We ran r²SCAN on NdAu3Al7 (R-3c) and found that its lightness in the CIE L*a*b* color space is 81, its a* coordinate in CIELAB color space is 0.00, its b* coordinate in CIELAB colour space is 2 and its CIELAB chroma C* is 2.